Simulation summary

## Ca2BiHfO6 (space group R3)
DFT (r2SCAN) results
electron density of states mass: 8.4 m_e
effective density of conduction states at 300 K: 6.1e+20 per cm³
distance to the next conduction band of its spin: 3.77 eV
hole mass: 4.4 m_e
hole density of states mass: 8.4 m_e
effective density of valence states at 300 K: 6.1e+20 per cm³